Within DFT-r2SCAN, the Ti-Ta-Co compound Ti5TaCo4 (P4/mmm) is found to have an enthalpy of formation of -0.31 eV per atom. Zn2SiSe4 (I-42m) was studied in DFT-r2SCAN, where its enthalpy of formation equals -0.70 eV per atom. Within r²SCAN+U, zinc nickel oxide (ZnNi2O4) (I4_1/a) is found to have an enthalpy of formation of -1.22 eV per atom. Within DFT-r2SCAN, Na2P2S6 (P2_1/m) is found to have an enthalpy of formation of -0.70 eV per atom. Cs4Pd(PO4)2 (P-1) was studied in DFT-HSE06, where its enthalpy of formation equals -2.09 eV per atom. the Na-Tl-Bi compound NaTlBi2 (P4/mmm) was studied in DFT-r2SCAN, where its enthalpy of formation equals -0.19 eV per atom. Within r²SCAN+rVV10, Th2OsSn (P21/m) is found to have an enthalpy of formation of -0.52 eV per atom. Within r²SCAN+U+rVV10, TaO(PO4) (tantalum oxyphosphate) (P2_12_12_1) (spin-paired calculation) is found to have an enthalpy of formation of -2.87 eV per atom. Within DFT-r2SCAN, K2Cu2Te5 (Cmcm) is found to have an enthalpy of formation of -0.51 eV per atom. Zn3TeS2 (Cc) was studied in DFT-HSE06, where its enthalpy of formation equals -0.81 eV per atom. copper vanadium oxide (CuV6O15) (P1) was studied in r²SCAN+U, where its enthalpy of formation equals -2.20 eV per atom. Ba2Nb5O9 (P4/mmm) was studied in DFT-r2SCAN, where its enthalpy of formation equals -2.82 eV per atom. Within OFR2, HfZr2C3 (P-3m1) is found to have an enthalpy of formation of -1.05 eV per atom. zinc tin oxide (ZnSn2O5) (Cmcm) was studied in DFT-r2SCAN, where its enthalpy of formation equals -1.73 eV per atom. Within r²SCAN+rVV10, magnesium zinc sulfide (MgZn3S4) (P-43m) is found to have an enthalpy of formation of -1.13 eV per atom. the Mn-Fe-Al compound MnFeAl (P6_3/mmc) was studied in DFT-r2SCAN, where its enthalpy of formation equals -0.17 eV per atom. silver scandium selenide (AgScSe2) (P-3m1) was studied in HSE06+D3, where its enthalpy of formation equals -1.33 eV per atom. RbZnScTe3 (Cmcm) was studied in r²SCAN+rVV10, where its enthalpy of formation equals -1.17 eV per atom. SrZnAsF (P4/nmm) was studied in r²SCAN+rVV10, where its enthalpy of formation equals -2.14 eV per atom. In experiments on CaMoO3 (Pnma), the formation enthalpy is -1238 kJ/mol. CaMoO3 (Pnma) was studied in r²SCAN+U+rVV10, where its enthalpy of formation equals -2.65 eV per atom. La2MnH6 (Fm-3m) was studied in DFT-r2SCAN, where its enthalpy of formation equals -0.53 eV per atom. gallium titanium nitride (Ga2Ti5N3) (R-3m) was studied in DFT-r2SCAN, where its enthalpy of formation equals -1.44 eV per atom. CdGaSbTe (R3m) was studied in DFT-HSE06, where its enthalpy of formation equals -0.38 eV per atom. Within DFT-r2SCAN, vanadium nitride (V3N2) (R-3c) is found to have an enthalpy of formation of -1.15 eV per atom.